[DFT (r2SCAN)] VFeRh2 [I4/mmm]: main component Vzz of the EFG tensor at V = 1.30 ×10²¹ V/m², V-site field-gradient asymmetry parameter = 0.00, magnitude of the V quadrupole coupling constant = 1.63 MHz, maximum vanadium nuclear quadrupole resonance (NQR) frequency = 0.350 MHz, main component Vzz of the EFG tensor at Fe = 1.55 ×10²¹ V/m², Fe-site field-gradient asymmetry parameter = 0.00
[DFT (r2SCAN)] Mo₃V₂Nb₃ [Immm, no. 71]: ħω_p = 5.97 eV, root-mean-square Fermi velocity = 5.26 ×10⁵ m/s, interconnect figure of merit ρλ = 7.85 ×10⁻¹⁶ Ω m², lowest free-carrier plasma energy = 4.37 eV, largest principal plasma frequency = 7.16 eV, product of bulk resistivity and mean free path (ρ0λ) along the optimal axis = 5.61 ×10⁻¹⁶ Ω m²
[DFT (r2SCAN)] Fe₆NbTi₅ [Immm, no. 71]: mean net atomic charge of Ti from Bader analysis = 1.22 e, mean net atomic charge of Nb from Bader analysis = 0.70 e, mean net atomic charge of Fe from Bader analysis = -1.13 e
[r2SCAN+rVV10] PuNa₂Cl₅ [Cmcm, no. 63]: 300 K effective density of valence-band states NV = 1.5e+21 per cm³, E(VB) − E(VB−1) in the spin channel of the valence-band maximum = 0.00 eV, ΔE to VB top of opposite spin = 2.21 eV
[DFT (r2SCAN)] Sn₂Ti₂Sc₂N [I4/mmm, no. 139]: NN Ti–N separation = 2.09 Å, NN Sc–N separation = 2.28 Å, NN Sc–Sn separation = 2.96 Å
[DFT (r2SCAN)] Bi₂Pd₄Ca₃As₂ [P-3m1, no. 164]: per-atom electron population of the occupied Pd(4d) states = 9.5, occupied Pd 4d band centre relative to EF = -2.94 eV, per-atom electron population of the occupied Bi(6s) states = 1.8, occupied Bi 6s band centre relative to EF = -11.27 eV, per-atom electron population of the occupied Bi(6p) states = 3.3, occupied Bi 6p band centre relative to EF = -3.25 eV
[DFT (r2SCAN)] Zn₅Ru₅Y₂ [Pmmm, no. 47]: ħω_p = 4.62 eV, root-mean-square Fermi velocity = 4.65 ×10⁵ m/s, interconnect figure of merit ρλ = 11.4 ×10⁻¹⁶ Ω m², lowest free-carrier plasma energy = 3.64 eV, largest principal plasma frequency = 5.27 eV, product of bulk resistivity and mean free path (ρ0λ) along the optimal axis = 8.52 ×10⁻¹⁶ Ω m²
[r2SCAN+rVV10] Pb₄TeBr₆ [Cm, no. 8]: cell volume per atom = 31 Å³ per atom
[DFT (r2SCAN)] Al₃PdSr [Cmcm, no. 63]: formation energy from the elements = -0.6 eV atom⁻¹
[r2SCAN+rVV10] C₇H₉Cl₂GaN [C2/m, no. 12]: NN H–C separation = 1.09 Å, NN N–C separation = 1.34 Å, nearest-neighbour spacing d(C–C) = 1.39 Å, NN N–Ga separation = 2.01 Å, NN Ga–Cl separation = 2.20 Å
[DFT (r2SCAN)] Fe₂Mn₃ [R-3m, no. 166]: mean net atomic charge of Mn from Bader analysis = 0.09 e, mean net atomic charge of Fe from Bader analysis = -0.13 e
[DFT (r2SCAN)] NiCu3 [R-3m]: net magnetization = 0.094 T, spin polarization at the Fermi level = -20 %